Computed values

With rVV10, we obtain for MoPt3S8 (molybdenum platinum sulfide) (space group C2/m, No. 12) (remark: not the ground state) a magnetization M of 0.16 μB per atom.
With r2SCAN, we obtain for NiTi intermetallic (space group P31m, No. 157) (under 4 GPa pressure) an average DOS within approximately ±0.4 eV of the Fermi level of 0.904 states/eV per atom, a spin polarization ratio near the Fermi energy of 21.57 % and a largest on-site spin moment of 0.370 μ_B.
Calculations on Ba2Ga3Al4Ge (barium gallium aluminum germanide) (space group P-4m2, No. 115) with PET-MAD-S 1.6 (machine-learned potential) yield a second-order elastic constant C44 of 45.95 GPa, a Poisson's ratio (Hill) of 0.239, a longitudinal wave speed cL in a polycrystal of 4.451 km/s, a speed of sound (shear waves, polycrystal) of 2.606 km/s and a θD from elastic constants of 303.6 K.
With EAM (force field), we obtain for Ti3TaCo4Al4 intermetallic (space group Pmm2, No. 25) (remark: doubtful: it relaxed to a cell whose proportions differ from the given one's by over 8%) a lowest zone-center optical phonon frequency (negative if imaginary) of 85.19 cm^-1.
With r2SCAN, we obtain for Mn2Hg5Ga intermetallic (space group Pbam, No. 55) (remark: not the ground state) a cell volume per atom of 21.4 Å³/atom.
With PBEsol, we obtain for Ti3Nb4N7 (titanium niobium nitride) (space group R-3m, No. 166) a ΔHf of -1.53 eV/atom.
Calculations on Sc2IrCu intermetallic (space group Fm-3m, No. 225) with HSE06 yield a computed bandgap of 0.00 eV.
Calculations on Cu2HgSiS4 (space group I-42m, No. 121) (under 8 GPa pressure) with HSE06 yield a computed bandgap of 1.90 eV.
Calculations on CeSn (space group Cmcm) (on the lattice of CeGa) with PBEsol yield a Fermi-surface average of vF of 0.774 10⁵ m/s, a spin polarization ratio near the Fermi energy of 49.14 % and a largest on-site spin moment of 0.335 μ_B.
Calculations on Sc3InGa2Al4P10 (space group C2, No. 5) with HSE06 yield a computed Eg^dir of 1.966 eV.
Calculations on WTiCrC3 (tungsten titanium chromium carbide) (space group P-6m2, No. 187) (P-6m2 ordering, 14% unlike pairs) with PBEsol yield a computed bandgap of 0.00 eV.
Calculations on K2Ga2As3 (potassium gallium arsenide) (space group P2_1/c, No. 14) with GAM yield a computed Eg^dir of 1.189 eV.
Calculations on Pb4Zn4Se2Te3S3 (space group Pm, No. 6) with PET-OMAD-S (machine-learned potential) yield a ΔHf of -0.39 eV/atom.
Calculations on Pd2TeSe6 (space group P-31m) with optB88-vdW (remark: without LO-TO splitting) yield a top zone-centre optical mode of 201 cm^-1.
With OFR2, we obtain for SeO3 (space group Cmcm, No. 63) (under 4 GPa pressure) a computed bandgap of 2.09 eV.
Calculations on Mg2CoCuO6 (magnesium cobalt copper oxide) (space group R3, No. 146) with LDA yield a computed bandgap of 0.00 eV.